Calculated properties

| formula | space group | system | method | remark | result |
|---|---|---|---|---|---|
| LaRuGe3 | I4mm | - | DFT (PBEsol) | - | density of electronic states g(E) within roughly 0.4 eV on either side of the Fermi level 0.392 states/eV per atom |
| TaW3SSe7 | Cm | neutral W vacancy (next to 2 S and 4 Se), 24-atom cell | r2SCAN+SOC | doubtful: the average over energy may be far from the value at the Fermi level itself, and can even change the other way | density of electronic states g(E) within roughly 0.4 eV on either side of the Fermi level 0.360 states/eV per atom |
| Ca2Rh3P | R-3m, rhombohedral | nickel replacing rhodium, 1 in 12 | DFT (PBEsol) | - | density of electronic states g(E) within roughly 0.4 eV on either side of the Fermi level 0.496 states/eV per atom |
| BaAl2Sn2 | P4/nmm, tetragonal | - | DFT (r2SCAN) | - | density of electronic states g(E) within roughly 0.4 eV on either side of the Fermi level 0.326 states/eV per atom |
| Co3PtAl4 | P4/mmm | Ge substituting for Al, 1 in 16 | rev-vdW-DF2 | - | density of electronic states g(E) within roughly 0.4 eV on either side of the Fermi level 0.486 states/eV per atom |
| NiAg4Al5 | Pm | neutral Ni-on-Al antisite (site 1 of 5), 40-atom cell | SG4 | - | density of electronic states g(E) within roughly 0.4 eV on either side of the Fermi level 0.309 states/eV per atom |
| CaMg5Ga2 | Immm, orthorhombic | - | hybrid DFT (HSE06) | - | density of electronic states g(E) within roughly 0.4 eV on either side of the Fermi level 0.321 states/eV per atom |
| Hf3Ge2 | P4/mbm | Ni substituting for Hf (4-fold site), 1 in 18 | BEEF-vdW | - | density of electronic states g(E) within roughly 0.4 eV on either side of the Fermi level 0.657 states/eV per atom |
| α-Pt2Si | - | cobalt replacing platinum, 1 in 16 | rev-vdW-DF2 | doubtful: the cell's symmetry or starting geometry may have kept it from a lower structure | density of electronic states g(E) within roughly 0.4 eV on either side of the Fermi level 0.422 states/eV per atom |
| NbMoN | P4/nmm, tetragonal | neutral molybdenum vacancy, 24-atom cell | DFT (LDA) | - | density of electronic states g(E) within roughly 0.4 eV on either side of the Fermi level 0.456 states/eV per atom |
| Ca5Zn3 | Fmmm, orthorhombic | magnesium replacing zinc (site 2 of 3), 1 in 12 | DFT (r2SCAN) | - | density of electronic states g(E) within roughly 0.4 eV on either side of the Fermi level 0.812 states/eV per atom |
| BaCuBiAs | P4/nmm, tetragonal | - | HLE17 | - | density of electronic states g(E) within roughly 0.4 eV on either side of the Fermi level 0.555 states/eV per atom |
| Sr4Pd2LiCuAs4 | Imm2, orthorhombic | - | BEEF-vdW | - | density of electronic states g(E) within roughly 0.4 eV on either side of the Fermi level 0.392 states/eV per atom |
| In3Te | R-3m, rhombohedral | neutral carbon interstitial defect, 28-atom cell | DFT (PBEsol) | - | density of electronic states g(E) within roughly 0.4 eV on either side of the Fermi level 0.381 states/eV per atom |
| InAl8 | I4/mmm | neutral Al vacancy (next to 11 Al and 1 In), 27-atom cell | DFT (r2SCAN) | doubtful | density of electronic states g(E) within roughly 0.4 eV on either side of the Fermi level 0.356 states/eV per atom |
| Hf4Cr2CN5 | P-3m1, trigonal | neutral carbon vacancy, 48-atom cell | DFT (r2SCAN) | - | density of electronic states g(E) within roughly 0.4 eV on either side of the Fermi level 0.271 states/eV per atom; DOS spin polarization near EF 5.67 %; total spin magnetic moment of the cell 22.35 Bohr magnetons; maximum spin magnetic moment on a single atom 2.621 Bohr magnetons |